LAK on r2SCAN geometries predicts that an O atom (neighbours Ga at 1.84 Å (which has 4 O), Ga at 1.88 Å (4 O), In at 2.26 Å (6 O); 3.8 Å from the defect) at an O vacancy holding one H (charge +1; as H on metal; the missing O was bonded to 3 Ga; nearest metals Ga at 1.5 Å, Ga at 1.9 Å, Ga at 3.4 Å, Ga at 3.6 Å and Ga at 3.6 Å) in amorphous In-Ga oxide (In:Ga = 1:5) (remark: such values missed their lab check; a learned potential made the glass; includes a lasting rearrangement of the glass; the sign means little, as η is near 1) has a quadrupole coupling C_Q of ¹⁷O of -3.76 MHz and a field-gradient asymmetry η of 0.95.

LAK on r2SCAN geometries predicts that an O atom (bonded to 1 In and 2 Ga; 3.15 Å from the defect) at interstitial H (charge +1; as a hydroxyl; nearest metals Ga at 2.4 Å, Ga at 2.5 Å, In at 2.5 Å, Ga at 2.6 Å and In at 2.8 Å) in amorphous In-Ga oxide (In:Ga = 1:2) (remark: such values missed their lab check; a learned potential made the glass) has a quadrupole coupling C_Q of ¹⁷O of 5.30 MHz.

r2SCAN with semicore states gives an O atom (bonded to 4 Zn at 1.89 to 2.06 Å) in a-In–Ga–Zn–O with cation ratio In:Ga:Zn = 1:1:4 (pristine structure from quench run 5) (remark: such values missed their lab check; a learned potential made the glass) a quadrupole coupling C_Q of ¹⁷O of 1.13 MHz.

DFT (r2SCAN) predicts that an O atom (bonded to 1 In and 2 Zn; 3.75 Å from the defect) at an O vacancy (charge +2; the missing O was bonded to 4 Zn; nearest metals Zn at 2.0 Å, Zn at 2.1 Å, Zn at 2.3 Å, Zn at 2.5 Å and Zn at 3.3 Å) in amorphous InZnO_x (In/Zn = 1/5) (remark: such values missed their lab check; a learned potential made the glass; includes a lasting rearrangement of the glass) has a quadrupole coupling C_Q of ¹⁷O of 4.26 MHz and a field-gradient asymmetry η of 0.84.